First-principles data

Fe2Ni3 (space group C2/m) by PET-OMat-S (machine-learned potential) -> bulk elastic modulus 158 GPa
Ru2PtNi (space group Cm) by MACE-MPA-0 (machine-learned potential) -> bulk elastic modulus 260 GPa